Computed values

We ran r2SCAN+rVV10 and r2SCAN on hexagonal WSe<sub>2</sub> in P-6m2, No. 187 and found that its mean longitudinal polar phonon is 32 meV.
We ran r2SCAN+rVV10 and r2SCAN on AlGeSe in R-3m and found that its mean longitudinal polar phonon is 40 meV.